Simulation summary

## polar orthorhombic HfO2 (space group Pca2_1) with 6.25% of the cations replaced by Y and 6.25% by Ta, (001)-oriented film at +2% biaxial strain, single Hf28Y2Ta2O64 special quasirandom structure
r2SCAN+rVV10 results
average bond length of Hf: 2.142 Å
average bond length of Ta: 2.045 Å